Calculated properties

At the HSE06 level, a Sn(C)-B(C) pair in diamond (carbon) (charge 0, spin 1/2, about C3v symmetry, nucleus: C with 1 B at 1.54 Å, 3 C at 1.54 to 1.55 Å and 1 Sn at 2.56 Å, 1.54 Å from the atom with the most spin, mean of 3 alike) shows a principal ¹³C hyperfine value (smallest in size) of 1.65 MHz, a principal ¹³C hyperfine value (middle in size) of -9.95 MHz, a principal ¹³C hyperfine value (largest in size) of -11.3 MHz and a core-polarization part of the isotropic ¹³C hyperfine coupling of -2.95 MHz. At the HSE06 level, a Be(Si)-B(C) pair in 4H-silicon carbide (4H polytype, charge -2, spin 1/2, on the hexagonal site of Si and the quasi-cubic site of C, about Cs symmetry, nucleus: C with 3 Si at 1.84 to 1.85 Å and 1 Be at 1.85 Å, 3.11 Å from the atom with the most spin, mean of 2 alike) shows a principal ¹³C hyperfine value (smallest in size) of 10.2 MHz, a principal ¹³C hyperfine value (middle in size) of 10.4 MHz, a principal ¹³C hyperfine value (largest in size) of 22.0 MHz and a core-polarization part of the isotropic ¹³C hyperfine coupling of -3.60 MHz.